Simulation summary

When the removal of one surface atom as SiF3(g) on H-passivated Si(110) slab, one H per top Si atom, with 4.8 HF per square nanometre adsorbed on it (1.25 nm² surface cell) is calculated with RPBE//r²SCAN+rVV10 (remark: not checked against measurements; a rebuilt layer, which a real surface needn't reach; an upper bound), the energy cost of removal at the easiest site found, with any ligands abstracted from the surface is 2.33 eV.